Task: estimate the HSE06 result for Bi3AsTe3 in P2_1/m.
Answer: computed minimum direct band gap 0.50 eV

Q: What does r2SCAN+rVV10 give for MnSn4 in I4/mmm (no spin)?
A: The ρ is 7.67 g/cm3, the atomization energy per atom is 3.26 eV per atom and the DOS at E_F is 0.332 per eV per atom.

Task: estimate the r2SCAN result for AgMgGaTe3 in Cm.
Answer: net magnetization 0.00 μB per atom

Q: What does r2SCAN+rVV10 give for a (120)-oriented orthorhombic SiSe2 surface?
A: The surface energy is 0.13 J/m².

Task: estimate the r2SCAN+rVV10 result for LaMg2Ni in Cmcm.
Answer: formation energy per atom -0.19 eV per atom

Task: estimate the the RPA on the volume (on r2SCAN's orbitals) result for Th2Cu2Sn in Cmmm.
Answer: RPA atomic volume 22.85 Å^3/atom

Q: What does r2SCAN+U give for LiGdMo2O8 in P2/c (remark: the magnetic order is undecided)?
A: The maximum local magnetic moment is 6.84 Bohr magnetons, the saturation magnetization is 0.00 T and the energy of the lowest non-ferromagnetic order relative to the ferromagnetic state is 0.0 meV per magnetic atom.

Task: estimate the r2SCAN result for Sc5As4Te in Immm.
Answer: bulk modulus B 86 GPa

Task: estimate the r2SCAN result for a (001)-oriented CaRu2GeN surface in Cmcm.
Answer: surface energy 1.63 J/m²

Task: estimate the r2SCAN+rVV10 result for AlPS4 in P222.
Answer: ρ 2.04 g/cm3, E_hull (compound itself excluded from the hull) 23 meV atom⁻¹ and atomization energy per atom 3.93 eV per atom

Q: What does r2SCAN give for MgTi5Ga3 in P6_3/mcm?
A: The formation energy per atom is -0.41 eV per atom.

Q: What does r2SCAN+rVV10 give for Ag2MgSiTe4 in I-42m?
A: The formation energy per atom is -0.29 eV per atom.